AlGaP₂ [R3m], Al_Ga× defect, 28-atom supercell, elemental reference states by DFT-PBE -> defect formation energy -0.42 eV
GeSi2 [Cm], neutral Si vacancy (site 3 of 8), 24-atom cell, Si-rich by DFT (LDA) (remark: doubtful) -> defect formation energy 2.47 eV
VHf₂AlO₈ [I4̄], Va_O× defect (next to 1 V), 24-atom supercell, elemental reference states by DFT-PBE -> defect formation energy 4.23 eV
AlIn₂P₂As [P3m1], Va_In× defect (next to 1 As and 3 P), 24-atom supercell, elemental reference states by DFT-PBEsol (remark: doubtful: it includes the strain energy of another functional's geometry) -> defect formation energy 3.59 eV
PdPtSe₂S₂ [P2₁], Va_Pt× defect, 24-atom supercell, elemental reference states by DFT (LDA) (remark: doubtful: it includes the strain energy of another functional's geometry) -> defect formation energy 1.80 eV
ZnCd₃S₄ [P4̄3m], Va_Zn× defect, 32-atom supercell, elemental reference states by PET-OMat-S (machine-learned potential) -> defect formation energy 4.29 eV
tungsten(IV) sulfide (WS₂), Va_S× defect in a sheet, W-rich, in-plane ε_xx = ε_yy = +1.2%, 36 atoms per cell by DFT-r2SCAN (remark: doubtful: it includes the strain energy of another functional's geometry) -> defect formation energy 1.80 eV
Nb₂YLaO₈ [C2], Va_Nb× defect (site 2 of 2), 24-atom supercell, elemental reference states by DFT-PBE (remark: doubtful: it includes the strain energy of another functional's geometry) -> defect formation energy 12.06 eV
AlTa [P4/mmm], Taᵢ× defect, 32-atom host supercell, Ta-rich regime by DFT (LDA) (remark: doubtful: it includes the strain energy of another functional's geometry) -> defect formation energy 3.56 eV
silicon(IV) oxide (SiO₂) [P6₃22], Va_O× defect (site 1 of 2), 36-atom host supercell, O-rich regime by DFT-PBE -> defect formation energy 5.05 eV
SnSi₂Ge₃ [P3m1], Ge_Sn× defect, 24-atom supercell, elemental reference states by DFT-PBE -> defect formation energy -0.26 eV
ScInNb2O8 [P2], neutral F interstitial, 24-atom cell, from the pure elements by DFT-PBEsol -> defect formation energy 0.61 eV
Ge₃Si₃N₈ [P6̄], Ge_Si× defect, 28-atom supercell, elemental reference states by PW91 (remark: doubtful: it includes the strain energy of another functional's geometry) -> defect formation energy 2.62 eV
Mo₃WTe₈ [Pmm2], Va_Mo× defect (site 2 of 3), 24-atom supercell, elemental reference states by DFT-r2SCAN (remark: doubtful: it includes the strain energy of another functional's geometry) -> defect formation energy 3.30 eV
WMoSe3Te [P3m1], neutral Mo-on-Te antisite (next to 3 W), 36-atom cell, from the pure elements by SCAN (remark: doubtful: it includes the strain energy of another functional's geometry) -> defect formation energy 3.60 eV
ScGe₂SbTe₅ [P3m1], Va_Te× defect (next to 3 Sc), 36-atom supercell, elemental reference states by DFT-PBE (remark: doubtful: it includes the strain energy of another functional's geometry) -> defect formation energy 2.97 eV
LiC [Immm], neutral Li-on-C antisite, 32-atom cell, C-rich by SevenNet-0+D3(BJ) (machine-learned potential) -> defect formation energy 3.29 eV
boron monophosphide (BP) [P6₃/mmc], Va_B× defect, 48-atom host supercell, P-rich regime by r²SCAN+rVV10 -> defect formation energy 4.20 eV
ThSb2 [Cmme], neutral Th vacancy, under +1.5% of biaxial strain in the (110) plane, 24-atom cell, Sb-rich by PET-MAD-S 1.6 (machine-learned potential) -> defect formation energy 2.31 eV
Ta2NbN3 [R32], neutral Ta vacancy, 24-atom cell, from the pure elements by rSCAN (remark: doubtful: it includes the strain energy of another functional's geometry) -> defect formation energy 3.76 eV
Ga5P4As [Cm], neutral P vacancy (site 4 of 4), 30-atom cell, from the pure elements by DFT-PBE (remark: doubtful: it includes the strain energy of another functional's geometry) -> defect formation energy 3.15 eV
CaIn2 [P63/mmc], neutral Ca vacancy, 36-atom cell, In-rich by PW91 (remark: doubtful: it includes the strain energy of another functional's geometry) -> defect formation energy 0.16 eV
AlIn₂PAs₂ [Cm], Va_P× defect, 36-atom supercell, elemental reference states by DFT-r2SCAN (remark: doubtful: it includes the strain energy of another functional's geometry) -> defect formation energy 3.38 eV
Sn₃GeO₈ [Cmmm], Hᵢ× defect, 24-atom supercell, elemental reference states by DFT-PBEsol -> defect formation energy 0.53 eV
In₄TeSeS₂ [P3m1], In_S× defect (site 1 of 2), 32-atom supercell, elemental reference states by PBE+D3(BJ) -> defect formation energy 2.72 eV
HfSiC₂ [R3m], Va_Si× defect, 28-atom supercell, elemental reference states by PET-OMat-S (machine-learned potential) -> defect formation energy 5.76 eV
GaAl₃O₆ [Cm], Ga_Al× defect (site 3 of 3), 30-atom supercell, elemental reference states by DFT-PBEsol -> defect formation energy 2.76 eV
MoHfN₂ [P3], Va_Mo× defect (3-fold site), 36-atom supercell, elemental reference states by DFT-r2SCAN -> defect formation energy 3.89 eV
Hf₂ZrN₄ [Pm], Zr_Hf× defect (site 4 of 4), 28-atom supercell, elemental reference states by vdW-DF (remark: doubtful: it includes the strain energy of another functional's geometry) -> defect formation energy 0.22 eV
NbWS3Se [P3m1], neutral S vacancy (site 1 of 3), 24-atom cell, from the pure elements by DFT (LDA) (remark: doubtful: it includes the strain energy of another functional's geometry) -> defect formation energy 3.93 eV
GaInTe₂, Va_In× defect in a sheet, 36-atom supercell, elemental reference states by PBE+D4 (remark: doubtful: it includes the strain energy of another functional's geometry) -> defect formation energy 2.52 eV
cubic indium monoarsenide [F4̄3m], Va_As× defect, 32-atom host supercell, As-rich regime by DFT-PBEsol (remark: doubtful: it includes the strain energy of another functional's geometry) -> defect formation energy 2.86 eV